DFT results

According to DFT (PBEsol), cubic GaP(110) (7.7 Å thick film) has a mean nearest-neighbour distance of 2.333 Å, a slab thickness d between the centres of the outermost atoms of 6.215 Å and a shortest nearest-neighbor distance of 2.321 Å.

At the DFT (PBE) level, a (001)-oriented surface of modderite (CoAs) (8.8 Å thick film) shows a mean nearest-neighbour distance of 2.324 Å, a slab thickness d between the centres of the outermost atoms of 7.828 Å and a shortest nearest-neighbor distance of 2.300 Å.

According to DFT (PBEsol), PtPdGeSi(010) (P21/m) (5.4 Å thick film) has a mean nearest-neighbour distance of 2.411 Å, a slab thickness d between the centres of the outermost atoms of 3.687 Å and a shortest nearest-neighbor distance of 2.380 Å.

At the DFT (PBE) level, the (110) surface of cubic K2SiF6 (Fm-3m) (11.7 Å film) shows a mean nearest-neighbour distance of 1.971 Å, a slab thickness d between the centres of the outermost atoms of 11.01 Å and a shortest nearest-neighbor distance of 1.706 Å.

According to DFT (PBE), the (110) surface of VAl (P4/mmm) (15.1 Å film) has a mean nearest-neighbour distance of 2.641 Å, a slab thickness d between the centres of the outermost atoms of 13.34 Å and a shortest nearest-neighbor distance of 2.559 Å.

According to DFT (PBEsol), the (110) surface of VTaC2 (P4/mmm) (10.8 Å film) has a mean nearest-neighbour distance of 2.086 Å, a slab thickness d between the centres of the outermost atoms of 8.719 Å and a shortest nearest-neighbor distance of 1.965 Å.

At the DFT (PBE) level, MgZnO2(11-20) (P3m1) (9.9 Å thick film) shows a mean nearest-neighbour distance of 1.946 Å, a slab thickness d between the centres of the outermost atoms of 8.286 Å and a shortest nearest-neighbor distance of 1.881 Å.

At the DFT (PBEsol) level, ZrHfO4(001) (P2/c) (7.9 Å thick film) shows a mean nearest-neighbour distance of 2.050 Å, a slab thickness d between the centres of the outermost atoms of 6.270 Å and a shortest nearest-neighbor distance of 2.042 Å.